Simulation summary

According to r2SCAN+rVV10, MgCp2 adsorbed on bare monoclinic ZrO2(-111) (coverage 0.75 per nm², intact) (remark: not checked against measurements; partly dissociated, with a bond stretched by over 18%) has a binding energy to the surface (negative if bound) of -2.06 eV. According to optB88-vdW//rev-vdW-DF2, IrO2 adsorbed on Ir(211) (remark: the same calculation in rev-vdW-DF2 missed its lab check) has a ΔE<sub>ads</sub> (negative for stable adsorption) of -5.22 eV and an E<sub>form</sub> (ref. Ir(s), H<sub>2</sub>O(g), H<sub>2</sub>(g)) of 0.79 eV. According to HSE06-D3//r2SCAN+rVV10, aniline adsorbed on amorphous HfO2 with 6.7 OH per nm² (coverage 0.84 per nm², intact) (remark: not checked against measurements; one small patch, and a learned potential made the glass) has a binding energy to the surface (negative if bound) of -1.51 eV. At the r2SCAN+rVV10 level, PH<sub>3</sub> adsorbed on silanol-terminated α-quartz SiO<sub>2</sub>(0001), 9.7 geminal Si–OH nm⁻² (coverage 0.70 per nm², intact) (remark: this method missed its lab check) shows a binding energy to the surface (negative if bound) of -0.25 eV.